Simulation summary

## LiNbOsSi (F-43m)
MACE-MPA-0+D3(BJ) (machine-learned potential) results
wavenumber of the lowest-lying optical phonon at the Brillouin zone centre (negative if imaginary): 183.7 cm-1

## Al2NP (P3m1), at 1.5 GPa
r2SCAN results
wavenumber of the lowest-lying optical phonon at the Brillouin zone centre (negative if imaginary): 70.38 cm-1

## Cs2AgAs (Cmcm), +3% biaxial strain in the (001) plane
r²SCAN+D4 results
wavenumber of the lowest-lying optical phonon at the Brillouin zone centre (negative if imaginary): 35.98 cm-1
one-third of the trace of the high-frequency dielectric tensor: 6.220
n_avg (long-wavelength limit, mean over directions): 2.494

## YScZn2 (Fm-3m)
PBEsol results
wavenumber of the lowest-lying optical phonon at the Brillouin zone centre (negative if imaginary): 111.0 cm-1
λ: 0.469
mean free path of electrons at 300 K: 2.615 nm